Computed values

DFT-HSE06 run on Hf₂N₂Se [Immm, No. 71] finished: mass density = 8.923 g/cm³, mean nearest-neighbour (NN) spacing = 2.243 Å, unit-cell edge length a = 3.559 Å, length of lattice vector b = 4.095 Å, c-axis length = 11.85 Å, mean distance d_avg of the 4 nearest atoms from the Se site = 2.759 Å
DFT-r2SCAN run on Co₃Fe₆Si₂Ge [C2/m, No. 12] finished: mass density = 7.644 g/cm³, mean nearest-neighbour (NN) spacing = 2.483 Å, unit-cell edge length a = 8.982 Å, length of lattice vector b = 4.983 Å, c-axis length = 6.227 Å, cell angle beta (conventional cell) = 92.98 degrees
DFT-r2SCAN run on KF₂ [I4/mmm, No. 139] finished: mass density = 2.625 g/cm³, mean nearest-neighbour (NN) spacing = 2.210 Å, unit-cell edge length a = 3.637 Å, c-axis length = 7.375 Å, mean distance d_avg of the 2 nearest atoms from the K site = 2.707 Å
DFT-HSE06 run on Sc2O3 [P63/mmc] finished: mass density = 3.752 g/cm³, mean nearest-neighbour (NN) spacing = 2.059 Å, unit-cell edge length a = 3.402 Å, c-axis length = 12.18 Å, d_avg (Sc site to first-shell neighbours) = 2.107 Å; vs experiment: Sc2O3 (Ia-3): density = 3.86 g/cm³ (calculated theoretical (pore-free) density)
DFT-r2SCAN run on HfAg₃NaS₄ [P4̄3m, No. 215] finished: mass density = 4.763 g/cm³, mean nearest-neighbour (NN) spacing = 2.520 Å, unit-cell edge length a = 6.107 Å, mean distance d_avg of the 4 nearest atoms from the Hf site = 2.415 Å
r²SCAN+D3(BJ) run on diphosphorus trisulfide (P₂S₃) [P2₁/c, No. 14] finished: mass density = 2.324 g/cm³, mean nearest-neighbour (NN) spacing = 2.124 Å, unit-cell edge length a = 4.379 Å, length of lattice vector b = 9.600 Å, c-axis length = 11.56 Å, cell angle beta (conventional cell) = 111.7 degrees
DFT-r2SCAN run on NiCuIr₂ [I4̄m2, No. 119] finished: mass density = 16.62 g/cm³, mean nearest-neighbour (NN) spacing = 2.604 Å, unit-cell edge length a = 3.683 Å, c-axis length = 7.465 Å, mean distance d_avg of the 12 nearest atoms from the Cu site = 2.616 Å
DFT-r2SCAN run on ordered Mg₀.₄Zn₀.₂Cd₀.₄S₀.₄Te₀.₆ [Cm, No. 8] finished: mass density = 4.544 g/cm³, mean nearest-neighbour (NN) spacing = 2.563 Å, unit-cell edge length a = 22.85 Å, length of lattice vector b = 4.322 Å, c-axis length = 6.015 Å, cell angle beta (conventional cell) = 104.9 degrees